First-principles data

We ran r²SCAN+rVV10 on Ba2Te3 (P-1) and found that its bulk modulus B is 29 GPa.
We ran r²SCAN+rVV10 on Sn3Se4 (Pbam) and found that its magnetic moment is 0.00 Bohr magnetons per atom.